crystal & symmetry & functional & result \\
\hline
TmMg₂ & P6₃/mmc & r²SCAN & wavelength (dip in reflectance) 560 nm; reflectance (dip in reflectance) 46 % \\
CaIn2GaSn & Cmcm & r²SCAN & electrons per atom (filled shells, In 5s) 1.2; band centre from the Fermi level (filled shells, In 5s) -5.26 eV; electrons per atom (filled shells, In 5p) 2.1; band centre from the Fermi level (filled shells, In 5p) -3.23 eV; electrons per atom (filled shells, Ga 4s) 1.6; band centre from the Fermi level (filled shells, Ga 4s) -5.09 eV \\
Ti₂VAg & P4/mmm & r²SCAN & states at the Fermi level per eV per atom of its element (Ti 3d) 0.73; states at the Fermi level per eV per atom of its element (V 3d) 0.66; states at the Fermi level per eV per atom of its element (Ag 4d) 0.062 \\
CuAu₂F₈ & P-1 & r2SCAN+rVV10 & site moments (Cu) 0.76 μB \\
La2Rh3Bi2 & I213 & r²SCAN & interband ε2 (0.5 eV) 58; interband ε2 (0.75 eV) 43; interband ε2 (1 eV) 30; interband ε2 (1.25 eV) 21; interband ε2 (1.5 eV) 19; interband ε2 (2 eV) 14 \\
MnSb4S7 & C2/m & r2SCAN+rVV10 & mean Bader basin volume (Mn) 11.7 Å³; mean Bader basin volume (Sb) 21.1 Å³; mean Bader basin volume (S) 26.7 Å³ \\
ordered MnGa₀.₅Al₀.₅ & P4/mmm & r²SCAN & electrons per atom (filled shells, Mn 3d) 5.8; band centre from the Fermi level (filled shells, Mn 3d) -2.45 eV; electrons per atom (filled shells, Ga 4s) 1.1; band centre from the Fermi level (filled shells, Ga 4s) -7.34 eV; electrons per atom (filled shells, Ga 4p) 2.6; band centre from the Fermi level (filled shells, Ga 4p) -3.71 eV \\
Y₄Ni₃Al & Pmm2 & r²SCAN & states at the Fermi level 0.65 per eV per atom \\